Computed values

When NaInF4 (R-3m) is calculated with PBE, the computed electronic band gap is 4.33 eV. We ran optB88-vdW on ordered W$_{0.75}$Mo$_{0.25}$Se$_{2}$ (Pmm2, orthorhombic) (biaxially strained by -1.5% in the (010) plane) and found that its harmonic average of the effective mass of holes over crystal directions is 1.014 m_e. When FeCoPdAu (Pmmm, orthorhombic) is calculated with SevenNet-0 (machine-learned potential), the formation energy per atom is 0.08 eV per atom. We ran PBE+U on Na$_{4}$Eu$_{2}$SnP$_{4}$ (Cc, monoclinic) and found that its V/N is 26.3 Å^3/atom.